Calculated properties

According to DD-PBE0 on HSE06 geometries, the B_Si–Na_i pair in alpha-quartz silica (P3221, #154) (charge -1, spin 1/2, about C1 symmetry, nucleus: O with 2 Si at 1.60 to 1.72 Å and 1 Na at 2.16 Å, 1.72 Å from the atom with the most spin) (remark: this charge is never the stable one) has an isotropic part of the ¹⁷O hyperfine tensor of -15.2 MHz, an anisotropic part b of the ¹⁷O hyperfine interaction (A∥ = a_iso + 2b) of -1.22 MHz, a nuclear quadrupole coupling constant of ¹⁷O of -5.75 MHz and an integrated spin magnetization in the atom's Voronoi volume of 0.010 electrons.
According to PBEsol on HSE06 geometries, the Al_Y–O_i pair in cubic yttrium oxide (charge +1, spin 1/2, on the Y site with 6 O at a mean 2.28 Å, about C1 symmetry, nucleus: O with 4 Y at 2.23 to 2.33 Å, 2.78 Å from the atom with the most spin) (remark: this charge is never the stable one) has an isotropic part of the ¹⁷O hyperfine tensor of -3.33 MHz, an anisotropic part b of the ¹⁷O hyperfine interaction (A∥ = a_iso + 2b) of -8.53 MHz, a nuclear quadrupole coupling constant of ¹⁷O of 0.62 MHz and an integrated spin magnetization in the atom's Voronoi volume of 0.054 electrons.
According to DD-PBE0 on HSE06 geometries, W on Hf's site next to interstitial H in monoclinic HfO2 (P21/c) (charge 0, spin 1/2, about C1 symmetry, nucleus: O with 1 H at 2.07 Å, 3 Hf at 2.09 to 2.26 Å and 1 W at 2.13 Å, 2.13 Å from the atom with the most spin) has an isotropic part of the ¹⁷O hyperfine tensor of 3.71 MHz, an anisotropic part b of the ¹⁷O hyperfine interaction (A∥ = a_iso + 2b) of -3.92 MHz, a nuclear quadrupole coupling constant of ¹⁷O of -2.66 MHz and an integrated spin magnetization in the atom's Voronoi volume of 0.026 electrons.
According to PBEsol on HSE06 geometries, the F_O–H_i pair in hafnon (hafnium silicate) (charge -1, spin 1/2, about C1 symmetry, nucleus: O with 1 Si at 1.67 Å and 2 Hf at 2.09 to 2.14 Å, 4.73 Å from the atom with the most spin) (remark: this charge is never the stable one) has an isotropic part of the ¹⁷O hyperfine tensor of -7.62 MHz, an anisotropic part b of the ¹⁷O hyperfine interaction (A∥ = a_iso + 2b) of -0.86 MHz, a nuclear quadrupole coupling constant of ¹⁷O of 2.29 MHz and an integrated spin magnetization in the atom's Voronoi volume of 0.006 electrons.
According to PBEsol on HSE06 geometries, the Cl_O–Zr_Al pair in alpha-alumina (R-3c, #167) (charge +1, spin 1/2, about C1 symmetry, nucleus: O with 3 Al at 1.80 to 1.96 Å and 1 Zr at 2.02 Å, 2.02 Å from the atom with the most spin) has an isotropic part of the ¹⁷O hyperfine tensor of 1.89 MHz, an anisotropic part b of the ¹⁷O hyperfine interaction (A∥ = a_iso + 2b) of -6.15 MHz, a nuclear quadrupole coupling constant of ¹⁷O of 2.15 MHz and an integrated spin magnetization in the atom's Voronoi volume of 0.062 electrons.
According to r2SCAN on HSE06 geometries, the La_Zr–V_O pair in zirconium silicate (ZrSiO4) (I41/amd, #141) (charge -2, spin 1/2, about Cs symmetry, nucleus: O with 1 Si at 1.62 Å, 1 Zr at 2.10 Å and 1 La at 2.47 Å, 5.19 Å from the atom with the most spin, mean of 2 alike) (remark: in a test radical the isotropic part was over 25% off the all-electron value) has an isotropic part of the ¹⁷O hyperfine tensor of -7.03 MHz and an anisotropic part b of the ¹⁷O hyperfine interaction (A∥ = a_iso + 2b) of -1.29 MHz.
According to DD-PBE0 on HSE06 geometries, the As_Ge–F_O pair in rutile germanium dioxide (P42/mnm, #136) (charge +1, spin 1/2, about Cs symmetry, nucleus: O with 1 As at 1.78 Å and 2 Ge at 1.93 to 1.95 Å, 1.78 Å from the atom with the most spin) (remark: this charge is never the stable one) has an isotropic part of the ¹⁷O hyperfine tensor of -22.8 MHz, an anisotropic part b of the ¹⁷O hyperfine interaction (A∥ = a_iso + 2b) of -5.58 MHz, a nuclear quadrupole coupling constant of ¹⁷O of 8.46 MHz and an integrated spin magnetization in the atom's Voronoi volume of 0.028 electrons.
According to r2SCAN on HSE06 geometries, the F_O–Hf_Zr pair in monoclinic zirconia (P21/c, #14) (charge 0, spin 1/2, on the O site with 3 Zr at a mean 2.09 Å, about C1 symmetry, nucleus: O with 4 Zr at 2.14 to 2.28 Å, 2.21 Å from the atom with the most spin) (remark: in a test radical the isotropic part was over 25% off the all-electron value) has an isotropic part of the ¹⁷O hyperfine tensor of -2.67 MHz and an anisotropic part b of the ¹⁷O hyperfine interaction (A∥ = a_iso + 2b) of -5.54 MHz.
According to PBEsol on HSE06 geometries, Li on Zn's site next to W on In's site in InGaZnO4 (P2/m) (Ga and Zn ordered in rows, charge +1, spin 1/2, on the In site with 6 O at a mean 2.19 Å, about C1 symmetry, nucleus: O with 1 W at 2.04 Å, 1 Zn at 2.05 Å and 2 In at 2.19 to 2.24 Å, 2.04 Å from the atom with the most spin) (remark: sensitive to the k-mesh) has an isotropic part of the ¹⁷O hyperfine tensor of -11.9 MHz, an anisotropic part b of the ¹⁷O hyperfine interaction (A∥ = a_iso + 2b) of -3.86 MHz, a nuclear quadrupole coupling constant of ¹⁷O of -0.79 MHz and an integrated spin magnetization in the atom's Voronoi volume of 0.041 electrons.
According to r2SCAN on HSE06 geometries, a Cr_Hf center in ordered Hf0.5Zr0.5O2 (Pc, #7) (polar orthorhombic phase, Hf and Zr in alternate (001) planes, charge -1, spin 3/2, about C1 symmetry, nucleus: O with 2 Zr at 2.08 to 2.21 Å, 1 Cr at 2.21 Å and 1 Hf at 2.24 Å, 2.21 Å from the atom with the most spin) (remark: in a test radical the isotropic part was over 25% off the all-electron value) has an isotropic part of the ¹⁷O hyperfine tensor of -3.84 MHz and an anisotropic part b of the ¹⁷O hyperfine interaction (A∥ = a_iso + 2b) of -0.84 MHz.
According to PBEsol on HSE06 geometries, a W_Sn center in rutile tin dioxide (P42/mnm, #136) (charge +1, spin 1/2, about D2h symmetry, nucleus: O with 3 Sn at 2.05 to 2.06 Å, 4.98 Å from the atom with the most spin, mean of 4 alike) (remark: sensitive to the k-mesh; rough, as it's sensitive to the k-mesh) has an isotropic part of the ¹⁷O hyperfine tensor of -2.60 MHz and an anisotropic part b of the ¹⁷O hyperfine interaction (A∥ = a_iso + 2b) of -0.95 MHz.
According to DD-PBE0 on HSE06 geometries, a Rh_Ti center in rutile (titanium dioxide) (charge +2, spin 3/2, about C2 symmetry, nucleus: O with 1 Rh at 1.97 Å and 2 Ti at 1.97 to 1.98 Å, 1.97 Å from the atom with the most spin, mean of 2 alike) (remark: the ground state is unsure) has an isotropic part of the ¹⁷O hyperfine tensor of -0.41 MHz, an anisotropic part b of the ¹⁷O hyperfine interaction (A∥ = a_iso + 2b) of -1.78 MHz, a nuclear quadrupole coupling constant of ¹⁷O of -6.13 MHz and an integrated spin magnetization in the atom's Voronoi volume of 0.038 electrons.
According to DD-PBE0 on HSE06 geometries, the Hf_In–O_i pair in bixbyite indium oxide (Ia-3, #206) (charge 0, spin 1/2, on the In site with 6 O at a mean 2.19 Å, about C1 symmetry, nucleus: O with 1 Hf at 2.01 Å, 1 O at 2.09 Å and 1 In at 2.10 Å, part of the defect and with the most spin) (remark: this charge is never the stable one) has an isotropic part of the ¹⁷O hyperfine tensor of -45.9 MHz, an anisotropic part b of the ¹⁷O hyperfine interaction (A∥ = a_iso + 2b) of -92.0 MHz, a nuclear quadrupole coupling constant of ¹⁷O of -9.51 MHz and an integrated spin magnetization in the atom's Voronoi volume of 0.571 electrons.
At the PBEsol on HSE06 geometries level, Ca on Ga's site next to In on Ga's site in β-Ga2O3 (C2/m) (charge 0, spin 1/2, on the Ga site with 6 O at a mean 2.00 Å and the Ga site with 6 O at a mean 2.00 Å, about C1 symmetry, nucleus: O with 3 Ga at 1.86 to 1.95 Å, 2.76 Å from the atom with the most spin) shows an isotropic part of the ¹⁷O hyperfine tensor of -5.33 MHz, an anisotropic part b of the ¹⁷O hyperfine interaction (A∥ = a_iso + 2b) of -10.8 MHz, a nuclear quadrupole coupling constant of ¹⁷O of 5.87 MHz and an integrated spin magnetization in the atom's Voronoi volume of 0.067 electrons.
At the DFT-HSE06 level, N on O's site next to N on O's site in MgO (Fm-3m) (charge -1, spin 1/2, about D2h symmetry, nucleus: O with 6 Mg at 2.10 to 2.13 Å, 3.01 Å from the atom with the most spin, mean of 2 alike) shows an isotropic part of the ¹⁷O hyperfine tensor of -6.63 MHz, an anisotropic part b of the ¹⁷O hyperfine interaction (A∥ = a_iso + 2b) of -3.37 MHz, a nuclear quadrupole coupling constant of ¹⁷O of -0.21 MHz, a ηQ of 0.06, an integrated spin magnetization in the atom's Voronoi volume of 0.019 electrons and a site-projected net spin of s character (PAW sphere) of 0.001 electrons.